{"compound": "LuI2Br", "space_group": "C2, monoclinic", "method": "r²SCAN+rVV10", "crystal density [g/cm3]": 5.47, "E_hull (compound itself excluded from the hull) [meV per atom]": 8, "cohesive energy per atom [eV/atom]": 3.95}
{"compound": "Cd4CsAs2I3", "space_group": "P42/mmc, tetragonal", "method": "r²SCAN+rVV10", "electron density-of-states effective mass [m0]": 0.15, "minimum directional electron effective mass [m0]": 0.14, "electron effective mass in the heaviest direction [m0]": 0.21, "vertical energy gap from the conduction band edge to the next band up [eV]": 0.33, "density of states effective mass of holes mdh [m0]": 3.96, "lowest hole effective mass in any crystal direction [m0]": 0.43}
{"compound": "ScTh2TaO8", "space_group": "P2", "method": "r2SCAN", "crystal density [g/cm3]": 8.48, "cohesive energy per atom [eV/atom]": 7.68}
{"compound": "RuMg2SrH8", "space_group": "P-3m1, trigonal", "method": "HSE06", "theoretical band gap [eV]": 3.8}